Task: estimate the optB88-vdW result for wolframite-type ZnWO4.
Answer: theoretical widest band gap in the vicinity of the Fermi level 2.783 eV and theoretical energy of the lowest unoccupied state relative to the highest occupied state 2.783 eV